Calculated properties

- a-HfO<sub>2</sub> with OH coverage of 6.7 nm⁻², Hf atom (in C11H24HfN3; bonded to 3 N and 5 C, and to 2 O of the surface) of reacted HfCp(NMe2)3 (split into C9H17HfN2 (on O) and C2H7N (with H from the slab, with no bond to the surface)), coverage 0.84 per nm²: PBEsol ΔSCF on r2SCAN+rVV10 geometries (remark: its lab check passed, but had no case like this; one small patch, and a learned potential made the glass; its calibration, in a metal, may not carry over; other products may be lower; less sure for a transition metal in a compound) Hf 4f7/2 core-electron binding energy (CEBE) from the adsorbate-free substrate's vacuum level on a scale anchored to one measured line 19.60 eV